With r2SCAN+rVV10 shifted to the HSE06 gap, we obtain for C10H11N3O4 [P-1] a refractive index for 589 nm light polarised at an angle of 39° to the b-axis of 1.53, a real part of the refractive index at 589 nm with the electric field 41° off the a axis of 1.86 and a 589 nm refractive index for polarization 41° off the c-axis of 1.96.

Calculations on CsAu(NH$_3$) [C2/c] with r2SCAN shifted to the HSE06 gap yield a RI at 589 nm (close to the ab-plane normal) of 2.69, a real part of the refractive index at 589 nm with the electric field 5° off the a axis of 3.07 and an index of refraction along b at a wavelength of 589 nm of 2.98.

With r2SCAN+rVV10 shifted to the HSE06 gap, we obtain for C$_8$H$_{22}$N$_8$NiO$_{10}$ [P$\bar{1}$] a refractive index for 589 nm light polarised at an angle of 52° to the b-axis of 1.50, a 589 nm refractive index for polarization 9° off the c-axis of 1.63 and a real part of the refractive index at 589 nm with the electric field 21° off the a axis of 1.69.

With r2SCAN shifted to the HSE06 gap, we obtain for Tl$_2$BaZnF$_6$ [R$\bar{3}$] a refractive index for 589 nm light polarised normal to the c axis of 1.75 and a refractive index for 589 nm light polarised parallel to the c-axis of 1.78.